Calculations on La3Ru8B6 (space group Fmmm) (shear strain of +3.6% between the [100] and [001] directions) with DFT-PBE yield an electronic density of states near the Fermi level (within about 0.4 eV) of 0.695 states/eV per atom, an energy relative to the unstrained structure of 4.070 meV/atom and a shear stress of 2.687 GPa.
With DFT-PBE, we obtain for NbSi6C7 (space group R3m) (under biaxial strain of -1% in the (0001) plane) an electronic density of states near the Fermi level (within about 0.4 eV) of 0.182 states/eV per atom, an energy relative to the unstrained structure of 3.634 meV/atom and a direction-averaged in-plane stress σip (positive for tension) of -5.370 GPa.
With RPBE, we obtain for NbWTa2S3Te3Se2 (space group P3m1) (-3% biaxial strain in the (0001) plane) an electronic density of states near the Fermi level (within about 0.4 eV) of 0.683 states/eV per atom.
With DFT-PBE, we obtain for La4PdNiO8 (space group C2/m) (remark: not the ground state) an electronic density of states near the Fermi level (within about 0.4 eV) of 0.156 states/eV per atom, a spin polarization ratio near the Fermi energy of -10.73 % and a maximum site-projected spin moment of 1.240 μB.
With DFT (LDA), we obtain for Pt2SSe3 (space group P21/m) (-0.5% uniaxial strain along [001]) an electronic density of states near the Fermi level (within about 0.4 eV) of 0.235 states/eV per atom.
With DFT-PBEsol, we obtain for YVAs2 (space group P4/mmm) an electronic density of states near the Fermi level (within about 0.4 eV) of 0.765 states/eV per atom and a maximum site-projected spin moment of 1.916 μB.
With DFT-PBEsol, we obtain for HfCd2 (space group P63/mmc) (+2% biaxial strain in the (0001) plane) an electronic density of states near the Fermi level (within about 0.4 eV) of 0.959 states/eV per atom, an energy relative to the unstrained structure of 8.889 meV/atom and a direction-averaged in-plane stress σip (positive for tension) of 3.394 GPa.
Calculations on RuCuAl4 (space group P4/nmm) (under biaxial strain of +2% in the (001) plane, other dimensions fixed) with DFT-PBEsol yield an electronic density of states near the Fermi level (within about 0.4 eV) of 0.436 states/eV per atom.
With PW91, we obtain for ZnMn2Se4 (space group Fd-3m) an electronic density of states near the Fermi level (within about 0.4 eV) of 0.415 states/eV per atom, a spin polarization ratio near the Fermi energy of 60.33 % and a maximum site-projected spin moment of 3.758 μB.
Calculations on tetragonal rutile VO2 (non-spin-polarized) with DFT-PBE yield an electronic density of states near the Fermi level (within about 0.4 eV) of 0.801 states/eV per atom and an energy relative to the solution obtained from ferromagnetic initial spins of 82.37 meV per V atom.
With optB86b-vdW, we obtain for Ti6AgAu (space group I4/mmm) an electronic density of states near the Fermi level (within about 0.4 eV) of 1.591 states/eV per atom, a spin polarization ratio near the Fermi energy of -1.14 % and a maximum site-projected spin moment of 0.116 μB.
With DFT-r2SCAN, we obtain for Co3S4 (space group Fd-3m) (under biaxial strain of +2.25% in the (001) plane) an electronic density of states near the Fermi level (within about 0.4 eV) of 0.640 states/eV per atom, an energy relative to the unstrained structure of 6.673 meV/atom and a direction-averaged in-plane stress σip (positive for tension) of 3.210 GPa.
Calculations on PdPt2Co3O6 (space group C2/m) (pressure: 8 GPa) with DFT (LDA) yield an electronic density of states near the Fermi level (within about 0.4 eV) of 0.292 states/eV per atom.
With DFT (LDA), we obtain for CuGe2Sn3O6 (space group P4mm) (remark: doubtful) an electronic density of states near the Fermi level (within about 0.4 eV) of 0.141 states/eV per atom.
Calculations on MoMn (space group P4/mmm) with DFT-r2SCAN yield an electronic density of states near the Fermi level (within about 0.4 eV) of 1.094 states/eV per atom and a maximum site-projected spin moment of 1.815 μB.
Calculations on VSiC2 (space group P3m1) with LAK yield an electronic density of states near the Fermi level (within about 0.4 eV) of 0.293 states/eV per atom.